amorphous SiO2 (4.1 F nm⁻²), ligand transfer F* + SiHCl(CH3)2 → H* + SiFCl(CH3)2, which hands H to a top Si atom (originally bonded to 3 O and 1 F), simulation cell with a 1.45 nm² cross-section parallel to the surface | r2SCAN+rVV10 (remark: this method missed its lab check on barriers; one patch of a glass that a learned potential made; the surface is metastable, as it has a lower form) | intrinsic activation energy (relative to the adsorbed reactant): 1.85 eV | ΔETS (relative to the separated reactants): 1.36 eV | barrier for the reverse step, starting from the adsorbed products: 1.80 eV | overall activation energy with desorption included, taken as the largest climb from any state to a later one: 1.85 eV
OH-functionalized Si(100)-(2×1) with one OH/H pair on each dimer, identically oriented throughout the row, reaction O-H* + O-Ti(NMe2)3* → (O)2Ti(NMe2)2* + HNMe2 (later ligand exchange; following O-H* + Ti(NMe2)4 → O-Ti(NMe2)3* + HNMe2; the grafted Ti is bonded to one O of the surface), calculated in a cell of 1.18 square nanometers | rev-vdW-DF2//r2SCAN+rVV10 (remark: r2SCAN+rVV10 missed its lab check on barriers; may be largely strain; the saddle covers only part of the step) | energy barrier: 0.22 eV | ΔE‡_rev (adsorbed products → TS): 0.67 eV | effective barrier with desorption included (largest climb from any state to a later one along the reaction path): 0.44 eV
Ge(111) covered by 1 ML H (one per top Ge atom), etch step (*Ge)GeI3 → *GeI + GeI2(g) (GeI2 leaving; once the site has reacted with 2 HI), simulation cell with a 1.25 nm² cross-section parallel to the surface | RPBE//r2SCAN+rVV10 (remark: r2SCAN+rVV10 missed its lab check on barriers; the saddle may be that of another motion) | activation energy Ea: 0.23 eV | barrier for the reverse step, starting from an intermediate: 0.51 eV | overall activation energy with desorption included, taken as the largest climb from any state to a later one: 0.23 eV
β-Si3N4(0001) with F and NH coverages of 6.0 and 6.0 nm⁻², respectively, ligand transfer F* + Hhfac → hfac* + HF, which hands hfac to a top Si atom (originally bonded to 3 N and 1 F), simulation cell with a 1.50 nm² cross-section parallel to the surface | HSE06-D3(BJ)//r2SCAN+rVV10 (remark: r2SCAN+rVV10 missed its lab check on barriers) | intrinsic activation energy (relative to the adsorbed reactant): 2.27 eV | ΔETS (relative to the separated reactants): 1.75 eV | barrier for the reverse step, starting from the adsorbed products: 1.30 eV | overall activation energy with desorption included, taken as the largest climb from any state to a later one: 2.27 eV